{"compound": "N on Si's site with added H near the interface of pseudomorphic Si0.75Ge0.25 on Si(001)", "system": "distance from interface 1 into the Si0.75Ge0.25: 0.3 Å", "method": "HISS", "remark": "one site in one model; not checked against measurements", "H binding energy at fixed charge state q = +1 (free-atom reference, positive = bound) [eV]": 2.40, "H binding energy at fixed charge state q = -1 (free-atom reference, positive = bound) [eV]": 2.12}
{"compound": "Ga dangling bond with three N back-bonds plus an added H atom near the interface between Si3N4 and the polar faces of GaN", "system": "d = 0.6 Å into GaN, interface 1: Ga-polar GaN(0001)/Si3N4", "method": "r²SCAN", "remark": "one site in one model; a lower structure may be missing; not checked against measurements", "H removal energy referenced to the free atom at E_F = (E_c + E_v)/2 of GaN (positive if bound) [eV]": 2.67, "energy released on binding a free H atom with the Fermi level at the bottom of the GaN conduction band [eV]": 3.36}